DFT results

When Ni_Si at the Si core of the 90° Shockley partial dislocation in SiC (F-43m) (Burgers vector 1/6⟨112⟩, line along ⟨110⟩, glide plane (111), core structure: glide set, with the double-period reconstruction, one defect per 12.3 Å of line) is calculated with dielectric-dependent r2SCAN hybrid on r2SCAN geometries (remark: the same calculation in r2SCAN missed its lab check in Si), the binding energy to the dislocation (positive = attractive) for a mid-gap Fermi level, charge state 0 at the core and -1 in the bulk is 2.28 eV.
When S_Zn at the perfect screw dislocation in ZnS (F-43m) (Burgers vector 1/2⟨110⟩, line along ⟨110⟩, core structure: shuffle set, in the middle of a six-membered ring, one defect per 15.2 Å of line) is calculated with HSE06 on r2SCAN geometries (remark: the same calculation in r2SCAN missed its lab check in Si; the core shifts or is rebuilt, so it depends on the defects' spacing), the binding energy to the dislocation (positive = attractive) at a Fermi level 0.13 eV above the VBM is 2.06 eV and the binding energy to the dislocation (positive = attractive) at a Fermi level 3.19 eV above the VBM is 2.97 eV.
When Ge_Ga at the perfect screw dislocation in GaAs (F-43m) (Burgers vector 1/2⟨110⟩, line along ⟨110⟩, core structure: glide set, reconstructed with a double period, one defect per 16.0 Å of line) is calculated with DFT-r2SCAN (remark: this method missed its lab check in Si), the binding energy to the dislocation (positive = attractive) at a Fermi level 0.14 eV above the VBM is 0.40 eV and the binding energy to the dislocation (positive = attractive) at a Fermi level 0.79 eV above the VBM is 0.85 eV.
We ran HSE06 on r2SCAN geometries on Ni on Si's site at the perfect screw dislocation in Si (Fd-3m) (Burgers vector 1/2⟨110⟩, line along ⟨110⟩, core structure: glide set, reconstructed with a double period, one defect per 15.4 Å of line) (remark: the same calculation in r2SCAN missed its lab check) and found that its binding energy to the dislocation (positive = attractive) for a mid-gap Fermi level, charge state 0 at the core and -1 in the bulk is 1.72 eV and its binding energy to the dislocation in charge state 0 (positive = attractive) is 1.72 eV.
When Zn-site Na at an a+c mixed threading dislocation (TMD) in ZnO (P63mc) (b = 1/3⟨11-23⟩, line direction [0001], slip plane (1-100), lowest-energy core found, one defect every 10.4 Å along the line) is calculated with DFT-r2SCAN (remark: this method missed its lab check in Si; may not be converged with the cell's size), the binding energy to the dislocation (positive = attractive) at a Fermi level 0.11 eV above the VBM is 0.89 eV and the binding energy to the dislocation (positive = attractive) at a Fermi level 1.19 eV above the VBM is 0.70 eV.
We ran DFT-r2SCAN on substitutional Ni on the In site at the P core of the Lomer edge dislocation in InP (F-43m) (Burgers vector 1/2⟨110⟩, line along ⟨110⟩, glide plane (001), core structure: 5/7 ring, one defect per 16.7 Å of line) (remark: this method missed its lab check in Si; includes the potential of a charged line, which depends on the cell; the crystal between the cell's cores is strongly sheared) and found that its binding energy to the dislocation (positive = attractive) at a Fermi level 0.37 eV above the VBM is 0.86 eV and its binding energy to the dislocation (positive = attractive) at a Fermi level 0.61 eV above the VBM is 0.89 eV.
When nickel on the gallium sublattice at the Ga core of an undissociated 60° perfect dislocation in GaP (F-43m) (Burgers vector 1/2⟨110⟩, line along ⟨110⟩, glide plane (111), core structure: glide set, with a 5/7 ring and a single period, one defect per 15.4 Å of line) is calculated with dielectric-dependent r2SCAN hybrid on r2SCAN geometries (remark: the same calculation in r2SCAN missed its lab check in Si), the binding energy to the dislocation (positive = attractive) for a mid-gap Fermi level, charge state 0 at the core and -1 in the bulk is 0.37 eV.
When iron on the boron sublattice at the As-core 30° Shockley partial dislocation in BAs (F-43m) (Burgers vector 1/6⟨112⟩, line along ⟨110⟩, glide plane (111), core structure: glide set, with its core atoms paired along the line, one defect per 13.5 Å of line) is calculated with dielectric-dependent r2SCAN hybrid on r2SCAN geometries (remark: the same calculation in r2SCAN missed its lab check in Si; the core shifts or is rebuilt, so it depends on the defects' spacing; includes the potential of a charged line, which depends on the cell), the binding energy to the dislocation (positive = attractive) for a mid-gap Fermi level, charge state -2 at the core and -1 in the bulk is 1.54 eV.